Computed values

interstitial H near the monoclinic HfO$_{2}$(001)/amorphous SiO$_{2}$ interface, 5.6 Å deep in monoclinic HfO$_{2}$ as measured from interface 2, binding 1 O when charged +1 and 3 Hf when charged -1
functional: TASK
remark: one site in one model; its depth differs with its charge; the same calculation in HSE06 missed its lab check
height of the +1/-1 charge-state transition level above the valence band maximum of monoclinic HfO$_{2}$: 3.53 eV